Simulation summary

| formula | space group | theory | remark | energy of mixing from Y2BiO2 and Y2SbO2 in the I4/mmm structure [meV/atom] |
|---|---|---|---|---|
| Y6Bi2SbO6 | Fmmm | optB88-vdW | doubtful: it includes the strain energy of another functional's geometry | 0.463 |